Task: estimate the PET-MAD-S 1.6 (machine-learned potential) result for Rb2PbBrI3 (Immm).
Answer: volume 49.2 Å³ per atom

Q: What does r2SCAN+D3(BJ) give for Bi3SbSe2Te4 (R3m) (uniaxial strain ε = +1.5% along [1-100])?
A: The volume is 32.4 Å³ per atom.

Q: What does r2SCAN+D3(BJ)-ATM give for ZnN6 (zinc nitride) (P2_1/c)?
A: The volume is 13.5 Å³ per atom.

Q: What does r2SCAN give for intermetallic WRu2Zn (Fm-3m) (under 5 GPa pressure)?
A: The volume is 13.8 Å³ per atom.

Q: What does PET-OMat-S (machine-learned potential) give for intermetallic ScPtZn (I4mm)?
A: The volume is 17.0 Å³ per atom.

Task: estimate the PET-OMat-S (machine-learned potential) result for V2Au (C2/m) (-0.8% uniaxial strain along [001]).
Answer: volume 14.9 Å³ per atom

Task: estimate the PBEsol result for K2PdS3 (potassium palladium sulfide) (C2/m).
Answer: volume 22.9 Å³ per atom

Q: What does r2SCAN+rVV10 give for MoMn2O6 (P-31m)?
A: The volume is 9.8 Å³ per atom.